formula  symmetry  method  hole mass (harmonic mean over directions) [m_e]
CsInCl3  Fm-3m  DFT (PBE)  0.748